Calculations on a neutral He interstitial in PuCl3 in P63/m (24-atom cell) with LDA+U yield a net spin magnetisation per cell of 30 μB and a largest local magnetic moment (spin contribution) of 4.722 μB.
Calculations on sodium incorporated on the zirconium sublattice in B1 ZrC (1 out of 16) with r²SCAN+SOC yield a substitution energy of 7.1 eV.
With HSE06 hybrid DFT, we obtain for the SbGaS2Te (010) surface in No. 9 (film 13.9 angstroms in thickness) an electron affinity (EA) of 4.0 eV.
Calculations on gold incorporated on the tantalum sublattice in NiTa2O6 in No. 136 (1 out of 8) with r2SCAN meta-GGA yield a net spin magnetisation per cell of 8 μB and a largest local magnetic moment (spin contribution) of 1.686 μB.
With MACE-MPA-0 (machine-learned potential), we obtain for ZrNbSn in No. 139 a shear modulus (VRH average) of 52.38 GPa, an isotropic Young's modulus in the Voigt–Reuss–Hill (VRH) scheme of 139.4 GPa, a second-order elastic constant C11 of 162.9 GPa, a second-order elastic constant C12 of 128.9 GPa, a second-order elastic constant C13 of 106.1 GPa and a second-order elastic constant C33 of 236.2 GPa.
Calculations on titanium incorporated on the yttrium sublattice (14-fold site) in MgY4Rh5 in No. 123 (1 out of 16) with r2SCAN meta-GGA yield a D(E) averaged from about 0.4 eV below to about 0.4 eV above E_F of 0.420 states/eV per atom.
Calculations on Y3PtZn3Si2 in No. 189 with DFT (PBEsol) yield a volume per atom of 19 A^3/atom.
Calculations on indium incorporated on the silicon sublattice in SiP2O7 in No. 14 (1 out of 4) with DFT (PBEsol) yield a substitution energy of 5.5 eV.